{"compound": "individual Ta adatom on Pt(111) at +1.5% (tensile) in-plane biaxial strain", "method": "DFT-PBEsol", "shortest interatomic distance to Pt at the equilibrium adsorption site (lowest in energy) [angstrom]": 2.36, "perpendicular height over the clean surface's highest atom, in the most favorable site [angstrom]": 1.57, "Bader charge at the preferred adsorption site [e]": 1.34, "magnitude of the Hirshfeld atomic spin population N↑ − N↓ of the adatom at the minimum-energy site [Bohr magnetons]": 0.00, "hcp versus fcc hollow energy difference, hcp minus fcc [eV]": 0.054}